Calculated properties

- OH-terminated α-cristobalite SiO2(101) with 4.9 single Si-OH groups per nm², band of the antisymmetric C-H stretch of CH3 bonded to O (4 modes per cell) at the reacting site after the step O-Hf(OMe)3* + H2O → O-Hf(OH)(OMe)2* + MeOH (earlier: Hf(OMe)4 monomer binds at O-H and loses OMe as MeOH), 1.6 nm² cell: DFT-PBEsol (remark: not checked against measurements; the product may have lower forms; rough, from few k-points) infrared intensity (per cell, summed over both in-plane directions) 62 km/mol